* gas-phase reaction Al(C2H5)2(CH3O) → Al(C2H5)(CH3O)(CH2) + CH3: r2SCAN+rVV10//PBE0-D3(BJ) (remark: not checked against measurements) molar reaction enthalpy at 298 K 312.6 kJ/mol
* the gas-phase reaction MoO2I2 + SiH4 → MoO2HI + SiH3I: r2SCAN-D4//PBE0-D3(BJ) (remark: not checked against measurements) enthalpy change of the reaction at 298 K 73.2 kJ/mol